Calculated properties

We ran DFT-PBEsol on V<sub>6</sub>CrGe in Pm-3, no. 200 (+2.4% uniaxial strain along [001], other dimensions held) and found that its near-Fermi-level density of states (DOS, window half-width ≈ 0.2 eV) is 0.878 states/eV per atom, its E<sub>strain</sub> is 7.559 meV per atom and its longitudinal stress in uniaxial tension (+) or compression (−) is 7.869 GPa.

We ran DFT-r2SCAN on CdSnO<sub>3</sub> (cadmium metastannate) in R-3, no. 148 (on the lattice of MgSnO3) and found that its average nearest-neighbor distance ⟨d<sub>NN</sub>⟩ is 2.005 Å and its ⟨d⟩ from the Cd site to its 6 NNs is 2.222 Å.

We ran DFT (LDA) on Cr<sub>4</sub>Al<sub>3</sub> in I4/mmm, no. 139 (+1.6% biaxial strain in the (001) plane) (remark: doubtful) and found that its net magnetic moment μ is 0.1 μB per atom.

We ran DFT-r2SCAN on TaNbAgCo<sub>3</sub> in R3m, no. 160 (remark: doubtful: the cells may be in different spin or electronic states, so their differences needn't come from the stated change) and found that its near-Fermi-level density of states (DOS, window half-width ≈ 0.2 eV) is 1.078 states/eV per atom.

We ran PET-OMat-S (machine-learned potential) on BaPb<sub>3</sub> in R-3m, no. 166 (+0.8% biaxial strain in the (0001) plane) and found that its average volume per atom is 35 Å³/atom.

When Hf<sub>2</sub>Cu<sub>2</sub>AlSiAs<sub>2</sub> in P-4m2, no. 115 is calculated with DFT-HSE06, the ΔE<sub>f</sub> is -0.6 eV per atom.

We ran DFT-r2SCAN on IrCu<sub>6</sub> in R-3m, no. 166 (+0.5% uniaxial strain along [0001]) and found that its unit-cell edge length a is 4.075 Å, its unit-cell parameter c is 17.60 Å, its mass per unit volume is 11.29 g/cc, its average nearest-neighbor distance ⟨d<sub>NN</sub>⟩ is 2.440 Å, its minimum first-shell distance around Ir is 2.524 Å and its longest Ir–neighbour distance in the first coordination sphere is 2.859 Å.

When ZnCuAl<sub>4</sub>O<sub>8</sub> in F-43m, no. 216 is calculated with mBEEF, the near-Fermi-level density of states (DOS, window half-width ≈ 0.4 eV) is 0.223 states/eV per atom, the spin polarization ratio near the Fermi energy is -97.57 % and the maximum local spin moment is 0.652 Bohr magnetons.